First-principles data

Pd4Ag3 (Immm, orthorhombic) | SevenNet-l3i5 (machine-learned potential) | atomic volume: 16.4 A^3/atom
FePt3Cu2(010) (Cmmm, orthorhombic), slab thickness = 11.7 Å | DFT-PBEsol | net spin moment: 0.67 μ_B/atom
Pb2CdS2Se (P1, triclinic) | HISS (remark: doubtful) | electron effective mass m*: 0.23 mₑ
ordered GaP0.5As0.5, (0001)-oriented film, approximately 13 Å thick, with Al on the outermost Ga sites | WC | N(E) within ~0.2 eV of EF: 0.621 states/eV per atom
In5NP3As (R3m, rhombohedral) | PET-OMat-S (machine-learned potential) | second-order elastic constant C44: 26.71 GPa | ν (Hill average): 0.291 | empirical-model Hv: 4.471 GPa | longitudinal sound speed in the polycrystalline material: 4.464 km/s | vt (polycrystal): 2.423 km/s | Debye temperature from elastic constants: 275.7 K
InAlO3 (R3, rhombohedral), silicon replacing aluminum (Si_{Al}) (site 2 of 2), 1 of 8 replaced | hybrid DFT (HSE06) (remark: doubtful: it includes the strain energy of another functional's geometry) | substitution energy: 2.64 eV
SrCaIr2Si2 (P4mm, tetragonal), cobalt replacing iridium (Co_{Ir}), 1 of 8 replaced | hybrid DFT (HSE06) | substitution energy: 1.55 eV
Nb5Cr4Fe (P4/mmm), (101) surface, 9.0 Å film | r2SCAN+rVV10 | E_surf: 2.77 J/m^2
HfZr2(001) (Cmcm, orthorhombic), slab thickness = 5.1 Å | PET-OMAD-S (machine-learned potential) | E_surf: 1.52 J/m^2
SrB2PbO6 (R-3, rhombohedral), neutral vacant oxygen site (Va_{O}), 40-atom supercell, referenced to the pure elements | r2SCAN+rVV10 | E_f: 3.34 eV
Hf2ZrW3N6 (P3, trigonal) | DFT (LDA) | N(E) within ~0.4 eV of EF: 0.169 states/eV per atom
Nb3Pd2 (I4/mmm), (101) surface, 11.0 Å film | HISS | N(E) within ~0.2 eV of EF: 0.650 states/eV per atom
chalcopyrite CuGaTe2, silver replacing copper (Ag_{Cu}), 25% Ag-doped | GW (G0W0 from PBE) | computed largest Eg near the Fermi energy: 0.941 eV | computed HOMO-LUMO energy gap ΔEHL: 0.941 eV; vs lab value: undoped CuGaTe2 (chalcopyrite, I-42d): band gap 1.23 eV
Ca2RuZn6 (P-3m1) | DFT-PBEsol | N(E) within ~0.2 eV of EF: 0.409 states/eV per atom | Voigt–Reuss–Hill shear modulus: 28.86 GPa | polycrystalline Young's modulus (Hill): 76.42 GPa | second-order elastic constant C11: 113.4 GPa | second-order elastic constant C12: 36.48 GPa | second-order elastic constant C13: 61.81 GPa
Ti2Mo2Rh (I4/mmm), (110) surface, 6.6 Å film | DFT (r2SCAN) | N(E) within ~0.2 eV of EF: 1.082 states/eV per atom
Ti3Ga2N (P4_132, cubic), neutral vacant nitrogen site (Va_{N}), 24-atom supercell, referenced to the pure elements | vdW-DF (remark: doubtful: it includes the strain energy of another functional's geometry) | E_f: 4.52 eV